compound, symmetry, functional, remark, energy of mixing from CuCrSnSe4 and AgCrSnSe4 in the Imma structure [meV/atom]
orthorhombic CuAgCr2Sn2Se8, "Imm2, no. 44", LDA, doubtful: it includes the strain energy of another functional's geometry, 5.966